Compound  System  Method  Remark  Migration barrier of the Cl_Cu–V_Cu complex in the [-101] direction [eV]  Migration barrier of the Cl_Cu–V_Cu complex in the [1-21] direction [eV]  Em(Cl_i) along [-101], interstitial or interstitialcy [eV]  Em(Cl_i) along [1-21], interstitial or interstitialcy [eV]
Cl diffusion along the coincidence interface of Cu(111) with Ru(0001)  matched at 13:12 surface cells, rotated by 16.1°, Ru strained by -2.7% and -2.7%  PBEsol  the same calculation in r2SCAN missed its lab check; an idealized interface  1.53  1.53  1.19  1.19